DFT results

α-Al2O3 (0001) (hydroxylated, bridging OH: 15.3 nm⁻²), C atom (in a molecule with no bond to the surface; bonded to 2 C and Si) of intact adsorbed SiPh(OMe)3, surface coverage 0.73 nm⁻² by HSE06 ΔSCF on r²SCAN+rVV10 geometries (remark: not checked against measurements) -> core-level C 1s binding-energy shift (relative to C bonded to 2 C and Si in gaseous SiPh(OMe)3) -0.30 eV
clean Ru(0001), C atom (bonded to H, 2 C and Ni; one of 4 alike) of intact adsorbed NiCp2, surface coverage 0.99 nm⁻² by r²SCAN ΔSCF on r²SCAN+rVV10 geometries (remark: not checked against measurements; partly dissociated, with a bond stretched by over 18%) -> C 1s BE shift from C with 4 bonded H neighbors in CH4 vapor (WF of the adsorbate-free surface added) -1.58 eV, carbon 1s chemical shift (initial-state part, relative to carbon bonded to 4 H in CH4 vapour, after adding the work function of the surface without adsorbates) 2.40 eV, final-state (FS) term of the C 1s CLS (ref. C bound to 4 H in CH4 gas, adsorbate-free surface WF added) -3.98 eV